Simulation summary

[r2SCAN+rVV10] SiMe3Cl adsorbed on TiN(111), with a full layer of O in the places of the next N, and H on one O in three, non-dissociative adsorption, θ = 1.08 nm⁻² (remark: an idealized termination): shortest donor-H-to-acceptor distance in O-H···Cl hydrogen bonds from the surface = 2.25 Å, largest Δr(Si–Cl) upon adsorption = 0.024 Å
[HSE06 on r2SCAN+rVV10 geometries] ZrO2 in the tetragonal P42/nmc structure with Bi replacing 18.8% of the cations, charge-balanced by vacancies on 4.69% of the O sites, cell and ions relaxed to zero stress, single Zr26Bi6O61 SQS cell (remark: the same calculation in r2SCAN+rVV10 missed its lab check; a more distorted form of the stress-free polar phase is lower): energy difference from the polar Pca2_1 phase, E − E(Pca2_1) = -12.6 meV per formula unit
[r2SCAN] InGaZnO4 in the amorphous phase, O atom (bonded to 1 In, 1 Ga and 2 Zn; 2.92 Å from the defect) at an O vacancy holding one H (charge +1; as H on metal; the missing O was bonded to 2 Ga and 2 Zn; nearest metals Zn at 1.7 Å, Ga at 1.7 Å, Ga at 2.3 Å, Zn at 2.6 Å and Zn at 3.6 Å) (remark: not checked against measurements; a learned potential made the glass; without the cell's charged background, about 0.2 eV higher per unit of positive charge; with the core hole its sign may differ): initial-state O 1s binding energy relative to the average for oxygen in the defect-free film = 0.10 eV, defect-induced initial-state shift in the O 1s binding energy of the same atom = -0.03 eV
[r2SCAN+rVV10] OH-terminated α-quartz SiO2(0001) with 9.7 OH nm⁻² as geminal silanols, C atom (in C12H31N4W; bonded to 3 H and N; C-N 1.45 Å; one of 2 alike) of reacted W(NtBu)2(NMe2)2 (turned into C12H31N4W (with H from the slab, on O)), surface coverage 0.70 nm⁻² (remark: other products may be lower): C-H bond length (min) = 1.09 Å, length of the longest carbon–hydrogen bond = 1.10 Å, z coordinate relative to the highest non-hydrogen atom of the slab without adsorbate = 2.8 Å
[rev-vdW-DF2] a 3-atom Cu cluster on Si(100)-(2×1), with one OH and one H on each dimer, and every OH on the same side of the row, lowest form found, unreacted with the surface (remark: the same calculation in r2SCAN+rVV10 missed its lab check; an atom lies within the surface; rests on an intact structure that is metastable against reacting with the surface; the flat form isn't level): E_form per atom (vs. bulk metal) = 1.34 eV, Eb/n relative to isolated gas-phase atoms (positive = bound) = 2.26 eV
[r2SCAN] alpha-GaN, Si-for-Ga substitution (Si_Ga), charge +1, C3v symmetry, local vibrational mode: the 2nd highest of 5, mostly of atoms other than the defect's Si (remark: may lie within the host's longitudinal optical band): harmonic vibrational frequency shift on substituting ³⁰Si for the defect's ²⁸Si = 0.0 cm^-1, harmonic wavenumber shift Δν for ¹⁵N-for-¹⁴N substitution at one nitrogen atom 1.78 Å from the defect's silicon = -13.7 cm^-1
[rev-vdW-DF2] reaction CH3C(O)CHCCH2(a) → CH3CCHCCH2(a) + O(a) on PtSi(011), Si termination, b < a < c axis convention (remark: not checked against measurements; the surface itself rearranges): ΔrE for separately adsorbed species = -0.09 eV
[BEEF-vdW on rescaled rev-vdW-DF2 geometries] Cl in place of one Mo atom 5.2 Å below the Mo(111) surface (remark: the same calculation in rev-vdW-DF2 missed its lab check on pure metals): reaction energy for substituting Cl for Mo, consuming HCl(g) and yielding ½ H2(g) and Mo(s) = 4.30 eV
[TASK on r2SCAN geometries] Si (Fd-3m) with C on 3.12% of the Si sites (1.5×10²¹ cm⁻³), periodic array of neutral dopants, at the undoped r2SCAN lattice, no spin-orbit coupling (remark: not checked against measurements): no. of free carriers per dopant (host conduction or valence band) = 0.00
[r2SCAN-D4//ωB97X-D3(BJ)] SiH3⁻ formation via Sb atom loss upon electron attachment to gas-phase Sb(SiH3) (remark: not checked against measurements): thermochemical threshold at 0 K = 0.89 eV
[r2SCAN+rVV10] wurtzite Al0.75Sc0.25N with Zr on 6.25% of the cation sites and compensating vacancies on 2.08% of the cation sites, stress-free, one quasi-random Al32Sc12Zr3N48 cell, uniform polarization reversal through the layered hexagonal structure: mean anion–cation relative displacement = 0.960 Å, effective charge per anion over the polarization reversal path = -3.02 e
[HSE06 on r2SCAN+rVV10 geometries] layered hexagonal (held flat) GaN with Sc on 33.3% of the cation sites, with the dopants filling adjacent basal planes in turn, stress-free, Ga32Sc16N48 cell (remark: this method missed its lab check): calculated energy gap (counting any defect levels) = 2.8 eV
[r2SCAN-D4//ωB97X-D3(BJ)] the gas-phase dissociation C2H → CH + C, parent molecule: ethynyl radical (remark: not checked against measurements): bond dissociation energy at 0 K = 7.78 eV
[transition-state theory on r2SCAN+rVV10] fluorine-doped silicate glass (SiOF) with 7 at% F (Si36F8O68 supercell), reaction Si-F + H2 → Si-H + HF of one molecule with one Si-F bond, for one representative 1.58 Å bond, attacked Si with Si–F 1.58 Å and Si–O 1.61, 1.61 and 1.61 Å, leaving F bonded to 1 Si (remark: not checked against measurements; the glass is a bond-switching model; no tunnelling or back reaction): log10 of the attempt frequency in s⁻¹ at 25 °C, including the zero-point energy factor = 9.9, log10 of the first-order rate constant in s⁻¹ at 400 °C for a molecule adjacent to the bond = -10.3, base-10 logarithm of the per-bond reaction rate in s⁻¹ under equilibrium with the gas phase (p = 1 bar, T = 400 °C) = -12.9, log10 of the attempt frequency in s⁻¹ at 400 °C, including the zero-point energy factor = 9.9, log10 of the first-order rate constant in s⁻¹ at 900 °C for a molecule adjacent to the bond = -1.8, base-10 logarithm of the per-bond reaction rate in s⁻¹ under equilibrium with the gas phase (p = 1 bar, T = 900 °C) = -4.4
[PBE0-D3(BJ)//ωB97X-D3(BJ)] gas-phase dissociative ionization e⁻ + Se(SiMe3)Cl → Se(SiMe3) + Cl⁺ + 2 e⁻ (remark: not checked against measurements): thermochemical threshold at 0 K = 15.64 eV
[HSE06] Mo on W's site beside an adatom of H in free-standing monolayer 2H-WS2 (remark: not checked against measurements): pairing energy (neutral defects, positive if bound) = 0.25 eV
[PBEsol ΔSCF on r2SCAN+rVV10 geometries] AlN(10-10), with one NH2 on each top Al and one H on each top N, Al atom (in C2H6Al; bonded to 2 C, and to 2 N of the surface) of the adsorbed product of the step N-H* + AlMe3 → N-AlMe2* + CH4, coverage 1.08 per nm² (remark: not checked against measurements; the product may have lower forms): Al 2p3/2 core-level shift vs. Al bonded to 3 C in gas-phase Al(CH3)3 = -2.29 eV
[ωB97M-V//ωB97X-D3(BJ)] loss of NH2 from GeH2(NH2)2 to give GeH2(NH2) in the gas phase (remark: not checked against measurements): bond dissociation energy at 0 K = 3.57 eV
[r2SCAN-D4//ωB97X-D3(BJ)] gas-phase dissociative electron attachment e⁻ + Hf(EtCp)(NMe2)3 → Hf(EtCp)(NMe2)2⁻ + NMe2 (remark: not checked against measurements): thermochemical threshold at 0 K = 3.52 eV
[ωB97M-V//ωB97X-D3(BJ)] the gas-phase dissociative ionization e⁻ + BCl2(O2CH) → BCl(O2CH)⁺ + Cl + 2 e⁻ (remark: not checked against measurements): thermochemical threshold at 0 K = 11.87 eV
[r2SCAN-D4//ωB97X-D3(BJ)] the gas-phase ion-pair formation e⁻ + Ge(O)Me2 → Ge(O)Me⁻ + CH3⁺ + e⁻ (remark: not checked against measurements): thermochemical threshold at 0 K = 10.82 eV
[ωB97M-V//r2SCAN+rVV10] aminated m-HfO2(001) with 3.8 bridging NH2 and 3.8 bridging OH per nm², etch step *Hf + *OH + HCl(g) + H2O(g) → *Hf-Cl + H2O(g) + H2O(g) (HCl turning OH into H2O, with H2O as the proton's relay), 1.06 nm² slab cell (remark: not checked against measurements; a barrierless path may exist; other bonds change too; the surface is metastable, as it has a lower form): backward barrier from the adsorbed product state = 1.29 eV, highest overall barrier between any state and a later state, with the desorption step counted = 2.74 eV
[r2SCAN] N-substituted o-HfO2 (Pca2₁, polar) with N on 6.25% of anion sites and compensating vacancies on 3.12% of O sites, mechanically free Hf32O58N4 cell, single-domain switching by way of Pbcm, oxygen traversing the cation layers (remark: the same calculation in r2SCAN+rVV10 missed its lab check; real films switch at far lower fields): ideal coercive field from the steepest point of the switching energy profile, forward = 23.3 MV/cm, intrinsic coercive field for backward switching, from the steepest slope of the energy path = 20.8 MV/cm
[ωB97X-D3(BJ)] gaseous Mo(NtBu)F⁻, triplet, anion of: (tert-butylimido)fluoromolybdenum: energy of zero-point vibrations = 3.479 eV